## W (Im-3m), N migration by the interstitial mechanism, under 1 bar of N2, as if the solution stayed dilute and no compound formed
PBEsol + harmonic transition-state theory on rescaled r2SCAN geometries and vibrations results
remark: the same calculation in r2SCAN missed its lab check on diffusivities
log10 of the permeability in atoms/(m s) (100 °C): -8.1
log10 of the permeability in atoms/(m s) (400 °C): 3.5
log10 of the permeability in atoms/(m s) (800 °C): 8.9